DFT results

With PET-OMAD-S (machine-learned potential), we obtain for NiMgO3 (space group R-3) a bulk modulus of 173 GPa.
With MACE-MPA-0 (machine-learned potential), we obtain for Al3ZnCa3Ge2 (space group P-62m) a bulk modulus of 52 GPa.
With PET-OMat-S (machine-learned potential), we obtain for In4Cu5Ni3 (space group P-3m1) a bulk modulus of 115 GPa.
With SevenNet-l3i5 (machine-learned potential), we obtain for NiCo5V2 (space group I4/mmm) a bulk modulus of 232 GPa.